compound; system; functional; remark; result
CH3CHOH adsorbate on the Mo(110) slab with a pre-existing adlayer of 2.3 Cp rings/nm²; slab cell with a surface area of 1.75 nm²; rev-vdW-DF2; -; "net charge of the adsorbed species by Bader analysis -0.58 e; ΔWF on adsorption -0.04 eV; wavenumber of the stiffest harmonic adsorbate mode 3497 cm-1"
SiHCl3 adsorbed on Si-terminated tetragonal WSi2(112) precovered with 12.9 O per nm²; 1.24 nm² cell; rev-vdW-DF2; "the surface itself rearranges; may include a further rebuilding of the surface"; "net charge of the adsorbed species by Bader analysis 0.03 e; ΔWF on adsorption -0.30 eV; wavenumber of the stiffest harmonic adsorbate mode 2255 cm-1"
CH3OH adsorbed on Rh(211) precovered with 2.8 CH2CHCH2 per nm²; 1.07 nm² cell; rev-vdW-DF2; -; "net charge of the adsorbed species by Bader analysis 0.01 e; ΔWF on adsorption -0.19 eV; wavenumber of the stiffest harmonic adsorbate mode 3292 cm-1"
AlHF(ads) on NiAl(100) with Al termination; -; rev-vdW-DF2; -; "net charge of the adsorbed species by Bader analysis -0.67 e; Δφ on adsorption at 1.0 nm² per adsorbate 0.79 eV; wavenumber of the stiffest harmonic adsorbate mode 1487 cm-1"